DFT results

We ran r²SCAN on ordered CaMg5Al0.5InGa0.5 [No. 5] (remark: doubtful: the cell and its end members may not have kept one structure) and found that its E_mix (ref. CaMg5InGa and CaMg5AlIn, both C2/c) is 3.209 meV atom⁻¹.